| Formula | Case | Theory | Remark | Lowest-formation-energy charge state at the VBM of orthorhombic Hf₀.₅Zr₀.₅O₂ [e] | Equilibrium defect charge state for EF at the orthorhombic Hf₀.₅Zr₀.₅O₂ CBM [e] |
|---|---|---|---|---|---|
| O vacancy in the interfacial region of orthorhombic Hf₀.₅Zr₀.₅O₂(100) on amorphous Al₂O₃ | 0.1 Å into the orthorhombic Hf0.5Zr0.5O2 from interface 2, at a site bonded to 1 Al + 1 Hf + 1 Zr | TASK | one site in one model; shallow levels aren't counted | 2 | 0.00 |